Within LDA, Fe1 Ir2 V1 (space group Pmmm) is found to have an electronic density of states near the Fermi level (within about 0.2 eV) of 1.120 states/eV per atom, a mean magnitude of the group velocity on the Fermi surface of 3.137 10⁵ m/s, an electron spin polarization in an energy window around EF of -9.16 % and a maximum local spin moment of 2.302 μB. Cr1 Pt7 (space group I4/mmm) (+1.5% strain applied along the [001] axis) was studied in N12, where its electronic density of states near the Fermi level (within about 0.2 eV) equals 1.450 states/eV per atom, its electron spin polarization in an energy window around EF equals 31.46 % and its maximum local spin moment equals 2.451 μB. Within LAK, Al2 Hg1 Ni3 (space group P4/mmm) (at the lattice parameters of Ni₃ZnAl₂) is found to have an electronic density of states near the Fermi level (within about 0.2 eV) of 0.423 states/eV per atom. Within HSE06, Cu2 Si2 Zn1 (space group C2/m) (+2% (001) biaxial strain) is found to have an electronic density of states near the Fermi level (within about 0.2 eV) of 0.253 states/eV per atom and a ⟨σ∥⟩ (tension positive) of 3.332 GPa. Within HISS+SOC, Cu6 Ga1 (space group R3̄m) (at the lattice parameters of Cu₆Pb) (remark: doubtful: it relaxed to a cell whose proportions differ from the given one's by over 8%) is found to have an electronic density of states near the Fermi level (within about 0.2 eV) of 0.258 states/eV per atom. Within WC, Al4 As1 N3 (space group Cm) is found to have an electronic density of states near the Fermi level (within about 0.2 eV) of 0.052 states/eV per atom. Ni3 Se2 (space group Cmcm) was studied in AM05, where its electronic density of states near the Fermi level (within about 0.2 eV) equals 0.857 states/eV per atom. Ba1 F5 Pd1 (space group Immm) was studied in PBEsol, where its electronic density of states near the Fermi level (within about 0.2 eV) equals 0.086 states/eV per atom. Hf2TiW3C2 (space group P3m1) was studied in r²SCAN, where its electronic density of states near the Fermi level (within about 0.2 eV) equals 0.860 states/eV per atom. Within OFR2, Pd5PbAs (space group P4/mmm) (-0.8% biaxial strain in the (001) plane) (remark: doubtful) is found to have an electronic density of states near the Fermi level (within about 0.2 eV) of 0.414 states/eV per atom. Ag2 Ba1 Pd1 (space group Cmcm) (+1.6% (100) biaxial strain, out-of-plane dimension fixed) was studied in PBEsol, where its electronic density of states near the Fermi level (within about 0.2 eV) equals 0.378 states/eV per atom, its strain-induced change in total energy equals 2.509 meV/atom and its ⟨σ∥⟩ (tension positive) equals 1.220 GPa. HfTiNbSn (space group P4mm) (-1.6% biaxial strain in the (001) plane) was studied in HSE06, where its electronic density of states near the Fermi level (within about 0.2 eV) equals 0.453 states/eV per atom, its mean magnitude of the group velocity on the Fermi surface equals 5.124 10⁵ m/s, its strain-induced change in total energy equals 6.771 meV/atom and its ⟨σ∥⟩ (tension positive) equals -3.511 GPa.